formula & space group & system & theory & remark & result \\
\hline
bare wurtzite ZnO(10$\bar{1}$0) & - & ordered monolayer of the carboxylic acid C12H24O3 (R-COOH → RCOO* + H*, R = 11-hydroxyundecyl, H* on a surface anion), surface density 4.47 molecules per nm², 3 in each cell & BEEF-vdW on rev-vdW-DF2 geometries & this kind of calculation missed its lab check; such changes were mostly too negative & WF shift vs. uncoated substrate (flat-band vacuum-level step) -0.73 eV \\
reaction Ni(Me-amd)* + H* → Ni* + HMe-amd* on Al-terminated Ni2Al3(10-11) & - & HMe-amd: N,N'-dimethylacetamidine, Me-amd: N,N'-dimethylacetamidinate & harmonic transition-state theory on rev-vdW-DF2 & this method missed its lab check on barriers & log10 of the site-normalized forward rate constant in s⁻¹ at unit coverages, 200 °C -4.7; log10 of the site-normalized forward rate constant in s⁻¹ at unit coverages, 300 °C -1.8; log10 of the site-normalized forward rate constant in s⁻¹ at unit coverages, 400 °C 0.2; log10(k$_{rev}$/s⁻¹) at 300 °C, per site at unit coverages 3.3 \\
near-interfacial V_O defect with one N atom added, a-HfO$_2$ on a-In$_3$GaZn$_2$O$_8$ & - & z = 0.0 Å into amorphous HfO$_2$, with z = 0 at interface 2 & HISS & one site in one model; includes a wider rearrangement of the stack; a lower structure may be missing; a nearby site is lower; a lower state of another sort isn't counted; not checked against measurements & energy gain on capture of a free N atom (positive if bound), Fermi level at the a-In$_3$GaZn$_2$O$_8$ valence band maximum 6.46 eV \\
non-crystalline In-Ga oxide of metal composition In:Ga = 1:1 & - & Ga atom (with a share of the trapped electrons; neighbours O at 1.91, 1.95 and 2.02 Å; nearest metal In at 2.67 Å; 4.46 Å from the defect) at interstitial H (charge -1; as a hydroxyl; nearest metals Ga at 2.3 Å, Ga at 2.5 Å, In at 2.5 Å, In at 3.2 Å and In at 3.2 Å) & HSE06 on r2SCAN geometries & such values missed their lab check; a learned potential made the glass; metals trap two of the electrons, and in HSE06 such forms are almost never as stable as charge +1; includes a lasting rearrangement of the glass & ⁷¹Ga C_Q -22.5 MHz; η$_Q$ 0.86 \\
NiGe & No. 62 & MnP prototype, b < a < c setting, [100] tensile loading, other stresses relaxed to zero & DFT-r2SCAN & not checked against measurements & critical engineering strain ε$_c$ at peak tensile stress 24 % \\
β-Ga$_2$O$_3$ & No. 12 & C$_{\mathrm{O}}$–V$_{\mathrm{O}}$ center, first O site 3-coordinate by Ga, mean 1.91 Å, second O site 4-coordinate by Ga, mean 2.01 Å, spin-only moments 1 μB (charge -1) and 0 μB (charge -2), charge -2 in a higher-lying local minimum & DFT-r2SCAN & one charge is never the lowest (negative U); such barriers missed their lab check, and real ones can be far lower & classical electron capture barrier at charge -1 from the configuration coordinate diagram 0.23 eV; Marcus electron-capture barrier, q = -1 0.22 eV \\
monoclinic ZrO2 & P21/c & Al on Zr's site next to interstitial F, charge -1, spin 1/2, about C1 symmetry, nucleus: Zr with 7 O at 2.09 to 2.29 Å and 1 F at 2.15 Å, 2.21 Å from the atom with the most spin & PBEsol on HSE06 geometries & this charge is never the stable one; the isotropic part lacks core polarization & Zr-91 spin-dipolar hyperfine constant A$_{dip}$ (A∥ = A$_{iso}$ + 2A_dip) 0.57 MHz \\
baddeleyite-type HfO$_2$ & - & Al$_{\mathrm{Hf}}$–W$_{\mathrm{Hf}}$ center, -2 charge state, S = 3/2, symmetry close to C1 & r2SCAN on HSE06 geometries & - & integrated spin density summed over all Al sites 0.01 electrons; integrated spin density summed over all Hf sites 0.14 electrons; integrated spin density summed over all O sites 0.64 electrons; integrated spin density summed over all W sites 2.21 electrons \\